First-principles data

Formula & Case & Theory & Remark & Core-level Hf 4f7/2 binding energy (from the vacuum level, calibrated to one measured line) [eV] \\
\hline
amorphous HfO2 with 6.7 OH per nm² & surface Hf atom (bonded to 6 O; 3.3 Å below the surface's top heavy atom; one of 4 alike) & HSE06 ΔSCF on r²SCAN+rVV10 geometries & its lab check passed, but had no case like this; one small patch, and a learned potential made the glass; its calibration, in a metal, may not carry over; less sure for a transition metal in a compound & 20.78 \\